compound & symmetry & functional & result \\
\hline
BiCuO2 & P21/m & r²SCAN+rVV10 shifted to the HSE06 gap & calculated onset above band gap 0.41 eV; onset of direct absorption at 10 per μm 2.92 eV; direct absorption at 589 nm 0.00 per μm; efficiency of an ideal solar cell 0.5 μm thick by direct absorption 13.6 % \\
orthorhombic KBi2CuS4 & Cmc2_1, #36 & r²SCAN shifted to the HSE06 gap with spin–orbit coupling & calculated onset above band gap 0.10 eV; onset of direct absorption at 10 per μm 1.97 eV; direct absorption at 589 nm 13 per μm; efficiency of an ideal solar cell 0.5 μm thick by direct absorption 28.1 % \\
monoclinic FrNbS4 & C2/c, #15 & r²SCAN+rVV10 shifted to the HSE06 gap & calculated onset above band gap 0.07 eV; onset of direct absorption at 10 per μm 2.07 eV; direct absorption at 589 nm 12 per μm; efficiency of an ideal solar cell 0.5 μm thick by direct absorption 27.0 % \\
orthorhombic Cs2AgMnS4 & Fddd, #70 & r²SCAN+rVV10 shifted to the HSE06 gap & calculated onset above band gap 0.05 eV; onset of direct absorption at 10 per μm 1.43 eV; direct absorption at 589 nm 20 per μm; efficiency of an ideal solar cell 0.5 μm thick by direct absorption 29.8 % \\
K2WCl2F4 & C2/m & r²SCAN+U shifted to the HSE06 gap & calculated onset above band gap 1.44 eV; onset of direct absorption at 10 per μm 5.95 eV; direct absorption at 589 nm 0.00 per μm; efficiency of an ideal solar cell 0.5 μm thick by direct absorption 0.8 % \\
orthorhombic TlLa2AgS4 & Cmcm, #63 & r²SCAN+rVV10 shifted to the HSE06 gap & calculated onset above band gap 1.14 eV; onset of direct absorption at 10 per μm 3.48 eV; direct absorption at 589 nm 0.00 per μm; efficiency of an ideal solar cell 0.5 μm thick by direct absorption 6.2 % \\
MgGa2Se4 & I-42m & r²SCAN+rVV10 shifted to the HSE06 gap & calculated onset above band gap 0.08 eV; onset of direct absorption at 10 per μm 3.33 eV; direct absorption at 589 nm 0.00 per μm; efficiency of an ideal solar cell 0.5 μm thick by direct absorption 15.5 % \\
monoclinic Ca3MgNp2N6 & C2/m, #12 & r²SCAN shifted to the HSE06 gap & calculated onset above band gap 0.04 eV; onset of direct absorption at 10 per μm 2.47 eV; direct absorption at 589 nm 6.9 per μm; efficiency of an ideal solar cell 0.5 μm thick by direct absorption 27.8 % \\
tetragonal K4NaCuO2S & P4/mmm, #123 & r²SCAN+rVV10 shifted to the HSE06 gap & calculated onset above band gap 0.56 eV; onset of direct absorption at 10 per μm 4.11 eV; direct absorption at 589 nm 0.00 per μm; efficiency of an ideal solar cell 0.5 μm thick by direct absorption 2.4 % \\
tetragonal Na4SbO5 & I4, #79 & r²SCAN shifted to the HSE06 gap & calculated onset above band gap 0.00 eV; onset of direct absorption at 10 per μm 1.01 eV; efficiency of an ideal solar cell 0.5 μm thick by direct absorption 24.0 % \\
hexagonal V3SiS6 & P6_3/mcm, #193 & r²SCAN shifted to the HSE06 gap & calculated onset above band gap 0.08 eV; onset of direct absorption at 10 per μm 0.95 eV; direct absorption at 589 nm 34 per μm; efficiency of an ideal solar cell 0.5 μm thick by direct absorption 25.3 % \\
orthorhombic BaSrMgP2 & Cmc2_1, #36 & r²SCAN+rVV10 shifted to the HSE06 gap & calculated onset above band gap 0.30 eV; onset of direct absorption at 10 per μm 2.60 eV; direct absorption at 589 nm 1.8 per μm; efficiency of an ideal solar cell 0.5 μm thick by direct absorption 19.1 % \\